Computed values

1. D019 Co3W (P63/mmc), Pt dopant on a Co site, 1/18 substitution: DFT (PBEsol) lattice constant a 5.087 Å, lattice constant c 4.072 Å, mean distance from the doped site to its 12 nearest neighbours 2.569 Å, change in volume per atom 2.148 %
2. Rh9Sc2W (P4/mmm), Mo dopant on a W site, 1/4 substitution: r²SCAN+SOC substitution energy 0.1 eV